Calculated properties

fcc Ag(111), 9.6 Å thin film by DFT-LDA => DOS near EF (about ±0.2 eV) 0.289 states/eV per atom
Al2CuS4 (R3m, #160) by PBE+D3(BJ) => DOS near EF (about ±0.2 eV) 0.239 states/eV per atom